First-principles data

hydroxylated wurtzite ZnO(0001), OH_br density = 5.6 nm⁻² (br = bridging), reaction OH* + NH3 → NH2* + H2O (surface group's replacement), 1.08 nm² cell by transition-state theory on rev-vdW-DF2//r2SCAN+rVV10 (remark: not checked against measurements; the polar slab has an unscreened field; the product isn't quite the equation's; the products lie above the transition state) => log10 of the rate constant in s⁻¹ from the adsorbed state at 100 °C 8.1, log10 of the rate constant in s⁻¹ from the adsorbed state at 200 °C 8.9, log10 of the rate constant in s⁻¹ from the adsorbed state at 300 °C 9.5, log10 of the rate constant in s⁻¹ from the adsorbed state at 400 °C 9.9
hydroxylated rutile SnO₂(110) with 4.7 terminal OH and 4.7 μ-OH per nm², reaction O-GaEt2* + H2O → O-GaEt(OH)* + C2H6 (co-reactant's ligand exchange; following O-H* + GaEt3 → O-GaEt2* + C2H6; the grafted Ga is bonded to one O and one OH of the surface), 1.29 nm² cell by transition-state theory on rev-vdW-DF2//r2SCAN+rVV10 (remark: r2SCAN+rVV10 missed its lab check on barriers; sensitive to the slab's thickness) => log10 of the rate constant in s⁻¹ from the adsorbed state at 300 °C 2.2, log10 of the rate constant in s⁻¹ from the adsorbed state at 400 °C 3.7